r²SCAN+rVV10 run on cubic LuPd (110) covered by orthorhombic Ni2Si (101) finished: work of separation W_sep = 3.23 J/m^2, minimum interfacial distance = 2.37 Å, contact potential difference = 1.42 eV
r²SCAN+rVV10 run on hexagonal Na3P (0001) covered by cubic Pd (111) (remark: this method failed a lab check: work of separation) finished: work of separation W_sep = 1.22 J/m^2
r²SCAN+rVV10 run on tetragonal Ni3P (110) covered by cubic TmTl (110) finished: work of separation W_sep = 2.69 J/m^2, minimum interfacial distance = 2.48 Å, contact potential difference = -1.01 eV
r²SCAN+rVV10 with HSE06 band edges run on Rh (111)/zabuyelite-type Li2CO3 (001) interface finished: electron barrier height = 4.16 eV